Crystal  Symmetry  Case  Theory  Remark  Result  experiment
(10-10) Y4PdAg2Ga surface  R-3m  7.2 Å film  HISS  -  average DOS within approximately ±0.2 eV of the Fermi level 0.499 states/eV per atom  -
Pt5NiAs  Pmmm  Pb_{As}, 1 in 4  DFT (r2SCAN)  doubtful: it includes the strain energy of another functional's geometry  substitution energy 1.4 eV  -
Sc2Te3  P-1  -  hybrid DFT (HSE06)  -  calculated maximum bandgap in the neighbourhood of the Fermi energy 0.965 eV; calculated energy gap between occupied and unoccupied states 0.965 eV  -
AuAg14Zn  Amm2  H_{i} (q = 0), 32-atom cell  r2SCAN+D3(BJ)-ATM  -  average DOS within approximately ±0.4 eV of the Fermi level 0.240 states/eV per atom  -
RbLiCrO4  P31c  F_{O} (5-fold site), 1 in 24  hybrid DFT (HSE06)  doubtful: the cell's symmetry or starting geometry may have kept it from a lower structure  calculated energy gap between occupied and unoccupied states 2.564 eV  -
(001) Sn2GeSi2 surface  C2/m  11.5 Å film, hydrogen-capped  HSEsol  -  calculated VBM–CBM gap 0.9 eV  -
In3Sn3Se8  R-3m  Cl_{Se} (next to 1 In and 3 Sn), 1 in 16  DFT-PBEsol  -  substitution energy -1.3 eV  -
Au8Sb  I4/mmm  -  SevenNet-l3i5 (machine-learned potential)  -  lowest optical phonon frequency at Γ (imaginary shown as negative) 33.33 cm^-1  -
TiMo2NbC4  P-1  neutral Nb vacancy, 32-atom cell, from the pure elements  DFT (r2SCAN)  -  formation energy 4.3 eV  -
PdCu4  C2/m  Au_{Pd}, 1 in 6  DFT-PBEsol  -  substitution energy 0.2 eV  -
SrAlSi2  P-3m1  -  DFT-PBEsol  -  E_f -0.3 eV per atom  -
Mg5Rh6Bi  -  slab model of the (010) surface, about 13 Å thick ({110} on the underlying cubic axes)  HSEsol  -  electron work function 4.3 eV  -
(110) Cs2TlMnCl6 surface  Fm-3m  14.9 Å film  DFT (r2SCAN)  -  electron work function 5.6 eV  -
1T-HfTe2  P-3m1  As substituting for Te, 1 in 18  rVV10  -  substitution energy 0.6 eV  -
Ti4VC2N3  R3m  Sn_{Ti} (site 1 of 4), 1 in 16  r2SCAN+SOC  -  substitution energy 6.9 eV  -
YScAlN3  P3m1  Zn substituting for Al (site 1 of 2), 1 in 8  B1WC  doubtful: the k-mesh, or the interpolation on it, may be too coarse  calculated maximum bandgap in the neighbourhood of the Fermi energy 0.563 eV; total magnetic moment per cell 0.500 μB; highest spin magnetic moment among all atomic sites 0.037 μB  -
beta-OsP4  P-1  -  DFT-PBEsol  -  calculated VBM–CBM gap 1.2 eV  band gap = 0.6 eV (h, triclinic, powder, 450 to 500 K, thermal gap, twice the resistivity activation energy, resistivity vs temperature)
B1 NpS  -  -  MACE-MPA-0 (machine-learned potential)  -  volume per atom 21 A^3/atom  -
CuZrBr6  C2  neutral Zr vacancy, 32-atom cell, from the pure elements  r2SCAN+D3(BJ)  -  formation energy 9.8 eV  -
Nb2Mo6CN7  P3m1  -  hybrid DFT (HSE06)  -  average DOS within approximately ±0.4 eV of the Fermi level 0.252 states/eV per atom  -
L12 TaRh3  Pm-3m  -  N12-SX  -  average DOS within approximately ±0.2 eV of the Fermi level 0.284 states/eV per atom; mean carrier speed at the Fermi energy 7.772 10⁵ m/s  -
ZrCu5  P6/mmm  -  DFT-PBEsol  -  average DOS within approximately ±0.4 eV of the Fermi level 0.701 states/eV per atom  -
CoSeS  P3m1  sheet, 1 layer  TM  -  average DOS within approximately ±0.2 eV of the Fermi level 0.553 states/eV per atom  -
CsNaMgO2  C2/c  -  DFT (r2SCAN)  -  E_f -2.0 eV per atom  -
Ti2Ir9Ni  P4/mmm  N_{i} (q = 0), 48-atom cell, from the pure elements  DFT-PBEsol  -  formation energy 1.2 eV  -
Ti4GaAlN2  P-6m2  -  PET-OMAD-S (machine-learned potential)  -  E_f -1.3 eV per atom  -
(0001) CoNi2Al4 surface  R-3m  6.5 Å film  hybrid DFT (HSE06)  -  electron work function 4.7 eV  -
(010) MgSe2 surface  C2/m  8.9 Å film  hybrid DFT (HSE06)  -  ionization potential (IP) 5.4 eV  -
(100) In3Ga2Sn2 surface  C2/m  10.2 Å film  r2SCAN+SOC  doubtful  electron work function 4.0 eV  -
Ta3AlC2 MAX phase  -  Mg_{Al}, 25% Mg  hybrid DFT (HSE06)  -  average DOS within approximately ±0.4 eV of the Fermi level 0.226 states/eV per atom  -
Ni4Au  C2/m  -  DFT (r2SCAN)  -  B_0 193 GPa  -
PdAg4Sn  C2/m  (010) surface, 6.4 Å film  hybrid DFT (HSE06)  -  calculated VBM–CBM gap 0.0 eV  -